* β-Si3N4(0001) surface with NH2 and NH densities of 6.0 and 6.0 nm⁻², then with 0.7 nm⁻² of HCl added, recoil ejection of Si(NH3) from the surface, Si(NH3) launched outward along the surface normal with 33.18 eV, all its atoms at one velocity, 3 Si-N surface bonds, Si 2.70 Å below the highest atom, 1.50 nm² cell at 0 K, single run, the outgoing fragment being the kicked atoms with any ligands still hanging on, minus any that broke away: r²SCAN molecular dynamics largest surface-ward force on the departing fragment 10.07 eV/Å, Δz at F_max for the departing fragment 1.18 Å